First-principles data

Within SevenNet-0+D3(BJ) (machine-learned potential), LuAl2N3 in Imm2 is found to have an average volume per atom of 12.2 Å³ per atom.